Relaxed structures from a DFT study of the reaction SiH3* → SiH2* + H* (further dissociation; following SiH3(NiPr2) → SiH3* + NiPr2*; the grafted Si is bonded to one Ge of the surface) on bare Ge(100), with buckled dimers (p(2×2))

They can include metastable forms and reference structures, such as a clean host or a free molecule. Learned potentials proposed many of the starting structures, and made any amorphous part.

A slab (C6Ge56H33NSi), relaxed in r2SCAN+rVV10 with the first 32 atoms held:
97
Lattice="11.3135 0 0 0 11.3135 0 0 0 27.5" pbc="T T F"
H 3.683 0.842 6.007
H 9.322 0.855 6
H 4.815 1.974 6.007
H 10.459 1.992 6
H 0.855 3.665 6
H 6.498 3.683 6.007
H 1.992 4.802 6
H 7.63 4.815 6.007
H 3.665 6.511 6
H 9.34 6.498 6.007
H 4.802 7.648 6
H 10.472 7.63 6.007
H 0.842 9.34 6.007
H 6.511 9.322 6
H 1.974 10.472 6.007
H 7.648 10.459 6
Ge 2.828 0 6.938
Ge 8.485 0 6.938
Ge 0 2.828 6.938
Ge 5.657 2.828 6.938
Ge 2.828 5.657 6.938
Ge 8.485 5.657 6.938
Ge 0 8.485 6.938
Ge 5.657 8.485 6.938
Ge 1.414 1.414 8.352
Ge 7.071 1.414 8.352
Ge 4.243 4.243 8.352
Ge 9.899 4.243 8.352
Ge 1.414 7.071 8.352
Ge 7.071 7.071 8.352
Ge 4.243 9.899 8.352
Ge 9.899 9.899 8.352
Ge 11.3 0.012 9.766
Ge 8.521 2.791 9.758
Ge 2.799 2.858 9.759
Ge 0.017 5.642 9.755
Ge 5.639 5.675 9.755
Ge 2.863 8.45 9.76
Ge 8.455 8.517 9.76
Ge 5.672 11.298 9.757
Ge 4.241 1.427 11.088
Ge 7.081 4.232 11.069
Ge 9.89 7.077 11.084
Ge 1.431 9.882 11.095
Ge 1.403 4.254 11.249
Ge 9.905 1.402 11.267
Ge 4.251 7.061 11.26
Ge 7.06 9.915 11.254
Ge 8.447 5.688 12.439
Ge 2.806 0.033 12.468
Ge 5.629 2.873 12.451
Ge 11.279 8.509 12.469
Ge 0.013 2.823 12.711
Ge 2.842 5.632 12.713
Ge 5.682 8.47 12.711
Ge 8.488 11.299 12.729
Ge 7.006 1.521 14.004
Ge 9.783 4.284 13.985
Ge 7.205 7.047 14.049
Ge 1.381 7.153 14.014
Ge 4.153 9.921 14.017
Ge 1.543 1.417 14.063
Ge 4.26 4.109 14.064
Ge 9.9 9.766 14.077
Ge 4.854 0.767 14.865
Ge 10.539 6.428 14.853
Ge 0.464 10.853 15.24
Ge 7.902 3.4 15.339
Ge 6.126 5.202 15.257
Ge 2.227 9.078 15.27
Ge 8.848 8.094 15.649
Ge 3.192 2.465 15.655
H 7.984 0.308 16.277
H 11.184 2.808 16.599
H 2.647 8.662 16.689
H 9.604 0.523 16.948
H 9.651 4.726 16.901
N 8.504 3.023 17.039
C 8.541 0.516 17.195
H 6.036 1.858 17.223
Si 5.604 5.907 17.443
H 5.065 7.297 17.464
C 10.924 3.164 17.6
C 9.569 3.87 17.584
C 8.119 1.844 17.821
H 0.402 3.836 17.941
H 8.352 10.999 17.881
C 6.628 1.865 18.144
H 4.66 5.011 18.171
H 10.911 2.3 18.269
H 6.336 0.993 18.734
H 6.361 2.769 18.694
H 8.658 1.928 18.77
C 9.214 4.461 18.948
H 8.258 4.985 18.899
H 9.983 5.173 19.256
H 9.151 3.693 19.722

A slab (C6Ge56H33NSi), relaxed in r2SCAN+rVV10 with the first 32 atoms held:
97
Lattice="11.3135 0 0 0 11.3135 0 0 0 27.5" pbc="T T F"
H 3.683 0.842 6.007
H 9.322 0.855 6
H 4.815 1.974 6.007
H 10.459 1.992 6
H 0.855 3.665 6
H 6.498 3.683 6.007
H 1.992 4.802 6
H 7.63 4.815 6.007
H 3.665 6.511 6
H 9.34 6.498 6.007
H 4.802 7.648 6
H 10.472 7.63 6.007
H 0.842 9.34 6.007
H 6.511 9.322 6
H 1.974 10.472 6.007
H 7.648 10.459 6
Ge 2.828 0 6.938
Ge 8.485 0 6.938
Ge 0 2.828 6.938
Ge 5.657 2.828 6.938
Ge 2.828 5.657 6.938
Ge 8.485 5.657 6.938
Ge 0 8.485 6.938
Ge 5.657 8.485 6.938
Ge 1.414 1.414 8.352
Ge 7.071 1.414 8.352
Ge 4.243 4.243 8.352
Ge 9.899 4.243 8.352
Ge 1.414 7.071 8.352
Ge 7.071 7.071 8.352
Ge 4.243 9.899 8.352
Ge 9.899 9.899 8.352
Ge 8.549 2.791 9.745
Ge 11.307 0.007 9.766
Ge 2.793 2.861 9.753
Ge 5.637 5.685 9.756
Ge 11.295 5.656 9.766
Ge 2.858 8.477 9.769
Ge 8.446 8.518 9.767
Ge 5.676 11.264 9.752
Ge 4.216 1.381 11.042
Ge 7.118 4.244 11.029
Ge 9.845 7.078 11.128
Ge 1.425 9.903 11.131
Ge 1.384 4.263 11.231
Ge 9.926 1.393 11.266
Ge 4.264 7.103 11.257
Ge 7.051 9.882 11.287
Ge 5.758 2.731 12.288
Ge 2.821 0.038 12.522
Ge 8.382 5.695 12.515
Ge 0.001 8.461 12.496
Ge 2.817 5.674 12.642
Ge 11.307 2.858 12.725
Ge 8.507 11.29 12.712
Ge 5.634 8.496 12.807
Ge 4.397 4.117 13.661
Ge 7.024 1.486 13.97
Ge 9.766 4.31 14.022
Ge 1.525 1.476 14.144
Ge 1.485 7.212 14.093
Ge 9.882 9.736 14.077
Ge 4.084 9.973 14.091
Ge 7.137 7.041 14.196
Ge 10.623 6.421 14.863
Ge 0.718 10.586 14.902
Ge 5.157 0.554 15.242
Ge 3.546 2.477 15.276
Ge 7.861 3.368 15.335
Ge 5.974 5.049 15.297
H 9.902 1.743 15.75
Ge 8.91 8.057 15.714
Ge 2.435 8.931 15.682
H 3.022 5.381 16.433
H 5.564 0.225 16.691
Si 4.088 4.377 16.728
C 9.755 1.934 16.824
H 11.169 3.582 16.787
N 8.555 2.769 16.931
H 8.712 0.046 17.068
H 0.581 2.02 17.193
C 11.011 2.647 17.331
H 10.461 11.262 17.339
C 9.572 0.572 17.489
H 7.225 5.098 17.847
H 6.037 2.704 17.952
H 8.968 5.158 18.139
H 4.2 4.269 18.213
C 8.125 3.163 18.273
H 10.935 2.88 18.395
C 8.037 4.677 18.446
H 9.425 0.669 18.567
H 6.954 1.382 18.665
C 6.826 2.465 18.669
H 8.906 2.811 18.956
H 7.839 4.935 19.489
H 6.488 2.778 19.66

A slab (C6Ge56H33NSi), relaxed in r2SCAN+rVV10 with the first 32 atoms held:
97
Lattice="11.3135 0 0 0 11.3135 0 0 0 27.5" pbc="T T F"
H 3.683 0.842 6.007
H 9.322 0.855 6
H 4.815 1.974 6.007
H 10.459 1.992 6
H 0.855 3.665 6
H 6.498 3.683 6.007
H 1.992 4.802 6
H 7.63 4.815 6.007
H 3.665 6.511 6
H 9.34 6.498 6.007
H 4.802 7.648 6
H 10.472 7.63 6.007
H 0.842 9.34 6.007
H 6.511 9.322 6
H 1.974 10.472 6.007
H 7.648 10.459 6
Ge 2.828 0 6.938
Ge 8.485 0 6.938
Ge 0 2.828 6.938
Ge 5.657 2.828 6.938
Ge 2.828 5.657 6.938
Ge 8.485 5.657 6.938
Ge 0 8.485 6.938
Ge 5.657 8.485 6.938
Ge 1.414 1.414 8.352
Ge 7.071 1.414 8.352
Ge 4.243 4.243 8.352
Ge 9.899 4.243 8.352
Ge 1.414 7.071 8.352
Ge 7.071 7.071 8.352
Ge 4.243 9.899 8.352
Ge 9.899 9.899 8.352
Ge 8.548 2.79 9.743
Ge 5.68 11.263 9.749
Ge 11.304 0.009 9.765
Ge 2.792 2.862 9.754
Ge 5.64 5.684 9.758
Ge 11.293 5.659 9.769
Ge 2.859 8.474 9.765
Ge 8.446 8.517 9.77
Ge 4.227 1.386 11.034
Ge 7.127 4.248 11.033
Ge 9.841 7.078 11.139
Ge 1.428 9.906 11.121
Ge 1.38 4.263 11.233
Ge 9.921 1.394 11.265
Ge 4.263 7.101 11.256
Ge 7.048 9.881 11.289
Ge 5.759 2.74 12.288
Ge 2.836 0.034 12.5
Ge 8.389 5.684 12.538
Ge 0.007 8.47 12.497
Ge 2.816 5.675 12.642
Ge 11.297 2.858 12.724
Ge 8.501 11.293 12.714
Ge 5.631 8.491 12.808
Ge 4.391 4.116 13.662
Ge 7.004 1.48 13.971
Ge 1.52 1.452 14.098
Ge 9.762 4.288 14.06
Ge 1.482 7.213 14.093
Ge 9.866 9.735 14.083
Ge 4.08 9.969 14.086
Ge 7.123 7.029 14.204
Ge 10.621 6.413 14.86
Ge 0.709 10.575 14.891
Ge 5.135 0.556 15.245
Ge 3.513 2.462 15.25
Ge 5.956 5.043 15.322
Ge 7.828 3.339 15.359
Ge 8.906 8.047 15.708
Ge 2.43 8.929 15.682
H 9.296 1.17 15.864
H 2.977 5.361 16.381
H 11.103 2.736 16.476
H 5.534 0.251 16.7
Si 4.029 4.35 16.707
C 9.332 1.535 16.901
N 8.366 2.643 16.985
H 0.138 1.109 17.072
C 10.776 1.962 17.176
H 8.441 5.422 17.416
H 7.909 0.039 17.547
H 10.045 4.718 17.667
H 9.6 10.84 17.672
C 8.917 0.371 17.798
C 9.038 4.791 18.083
H 10.899 2.344 18.192
C 8.394 3.416 18.236
H 4.079 4.233 18.194
H 6.38 4.191 18.253
H 8.933 0.658 18.852
H 6.525 2.558 18.914
H 9.008 2.836 18.933
C 7.009 3.535 18.855
H 9.1 5.306 19.044
H 7.067 3.964 19.857

A slab (C6Ge56H33NSi), relaxed in r2SCAN+rVV10 with the first 32 atoms held:
97
Lattice="11.3135 0 0 0 11.3135 0 0 0 27.5" pbc="T T F"
H 3.683 0.842 6.007
H 9.322 0.855 6
H 4.815 1.974 6.007
H 10.459 1.992 6
H 0.855 3.665 6
H 6.498 3.683 6.007
H 1.992 4.802 6
H 7.63 4.815 6.007
H 3.665 6.511 6
H 9.34 6.498 6.007
H 4.802 7.648 6
H 10.472 7.63 6.007
H 0.842 9.34 6.007
H 6.511 9.322 6
H 1.974 10.472 6.007
H 7.648 10.459 6
Ge 2.828 0 6.938
Ge 8.485 0 6.938
Ge 0 2.828 6.938
Ge 5.657 2.828 6.938
Ge 2.828 5.657 6.938
Ge 8.485 5.657 6.938
Ge 0 8.485 6.938
Ge 5.657 8.485 6.938
Ge 1.414 1.414 8.352
Ge 7.071 1.414 8.352
Ge 4.243 4.243 8.352
Ge 9.899 4.243 8.352
Ge 1.414 7.071 8.352
Ge 7.071 7.071 8.352
Ge 4.243 9.899 8.352
Ge 9.899 9.899 8.352
Ge 8.55 2.792 9.747
Ge 11.3 0.015 9.77
Ge 2.794 2.854 9.751
Ge 5.645 5.678 9.763
Ge 11.296 5.657 9.761
Ge 2.862 8.476 9.764
Ge 8.447 8.521 9.766
Ge 5.671 11.263 9.754
Ge 7.119 4.229 11.048
Ge 4.22 1.388 11.053
Ge 9.839 7.07 11.127
Ge 1.442 9.92 11.12
Ge 1.375 4.253 11.214
Ge 9.913 1.396 11.277
Ge 4.271 7.107 11.252
Ge 7.06 9.892 11.281
Ge 5.771 2.706 12.321
Ge 2.837 0.029 12.546
Ge 8.391 5.685 12.533
Ge 0.022 8.466 12.458
Ge 2.835 5.639 12.605
Ge 8.461 0.018 12.733
Ge 11.304 2.862 12.726
Ge 5.646 8.506 12.79
Ge 4.393 4.1 13.66
Ge 1.412 7.097 14.021
Ge 9.874 9.746 14.014
Ge 6.889 1.392 14.069
Ge 9.728 4.253 14.061
Ge 4.282 10.12 14.096
Ge 1.587 1.562 14.153
Ge 7.129 7.045 14.183
Ge 10.553 6.382 14.866
Ge 0.609 10.752 14.873
Ge 2.385 9.011 15.207
Ge 3.659 2.427 15.319
Ge 5.963 5.07 15.267
Ge 7.779 3.322 15.355
Ge 5.266 0.448 15.745
Ge 8.909 8.088 15.684
H 10.659 2.275 15.951
H 8.828 0.489 16.066
H 3.03 5.406 16.471
Si 4.1 4.393 16.726
H 2.53 8.739 16.716
C 10.605 2.396 17.037
N 8.164 2.976 17.133
C 8.863 0.597 17.155
H 10.868 3.428 17.272
H 7.889 0.305 17.55
H 0.048 1.738 17.475
C 9.21 2.028 17.543
H 9.619 11.213 17.527
H 7.029 4.609 17.678
H 9.378 5.356 17.832
C 7.757 3.948 18.159
H 4.275 4.305 18.208
H 9.24 2.068 18.636
C 8.896 4.833 18.662
H 6.221 2.633 18.933
H 9.656 4.253 19.193
C 7.03 3.259 19.314
H 8.512 5.585 19.354
H 7.702 2.63 19.902
H 6.605 4.005 19.989

A slab (C6Ge56H33NSi), relaxed in r2SCAN+rVV10 with the first 32 atoms held:
97
Lattice="11.3135 0 0 0 11.3135 0 0 0 27.5" pbc="T T F"
H 3.683 0.842 6.007
H 9.322 0.855 6
H 4.815 1.974 6.007
H 10.459 1.992 6
H 0.855 3.665 6
H 6.498 3.683 6.007
H 1.992 4.802 6
H 7.63 4.815 6.007
H 3.665 6.511 6
H 9.34 6.498 6.007
H 4.802 7.648 6
H 10.472 7.63 6.007
H 0.842 9.34 6.007
H 6.511 9.322 6
H 1.974 10.472 6.007
H 7.648 10.459 6
Ge 2.828 0 6.938
Ge 8.485 0 6.938
Ge 0 2.828 6.938
Ge 5.657 2.828 6.938
Ge 2.828 5.657 6.938
Ge 8.485 5.657 6.938
Ge 0 8.485 6.938
Ge 5.657 8.485 6.938
Ge 1.414 1.414 8.352
Ge 7.071 1.414 8.352
Ge 4.243 4.243 8.352
Ge 9.899 4.243 8.352
Ge 1.414 7.071 8.352
Ge 7.071 7.071 8.352
Ge 4.243 9.899 8.352
Ge 9.899 9.899 8.352
Ge 8.549 2.791 9.747
Ge 11.299 0.015 9.769
Ge 2.795 2.854 9.75
Ge 5.647 5.677 9.764
Ge 11.295 5.659 9.764
Ge 2.861 8.476 9.764
Ge 8.446 8.522 9.767
Ge 5.674 11.262 9.751
Ge 4.228 1.391 11.047
Ge 7.124 4.231 11.051
Ge 9.84 7.077 11.132
Ge 1.444 9.926 11.119
Ge 1.374 4.251 11.213
Ge 9.911 1.395 11.276
Ge 4.27 7.106 11.251
Ge 7.058 9.889 11.282
Ge 5.773 2.709 12.324
Ge 2.848 0.035 12.533
Ge 8.393 5.688 12.539
Ge 0.026 8.476 12.466
Ge 2.834 5.637 12.602
Ge 8.457 0.017 12.733
Ge 11.303 2.858 12.723
Ge 5.643 8.501 12.79
Ge 4.385 4.095 13.663
Ge 1.411 7.091 14.02
Ge 9.851 9.74 14.03
Ge 6.88 1.383 14.07
Ge 1.585 1.542 14.131
Ge 9.727 4.242 14.065
Ge 4.276 10.116 14.087
Ge 7.118 7.035 14.189
Ge 10.55 6.374 14.86
Ge 0.597 10.735 14.859
Ge 2.382 9.005 15.202
Ge 3.648 2.415 15.31
Ge 5.958 5.055 15.27
Ge 7.773 3.306 15.352
Ge 5.251 0.44 15.741
Ge 8.898 8.072 15.69
H 10.477 1.996 15.841
H 8.557 0.352 16.223
H 3.038 5.387 16.503
Si 4.106 4.366 16.737
H 2.53 8.745 16.713
C 10.521 2.187 16.918
N 8.144 2.959 17.135
H 10.884 3.206 17.061
C 8.676 0.539 17.295
H 11.257 1.498 17.344
C 9.148 1.965 17.547
H 9.524 5.292 17.641
H 7.13 4.677 17.655
H 9.407 11.131 17.671
H 7.715 0.351 17.773
C 7.849 4.001 18.131
H 4.293 4.261 18.216
C 9.062 4.843 18.524
H 9.261 2.082 18.629
H 9.817 4.246 19.041
H 6.3 2.804 19.054
H 8.763 5.653 19.193
C 7.153 3.412 19.357
H 7.828 2.788 19.948
H 6.797 4.213 20.008
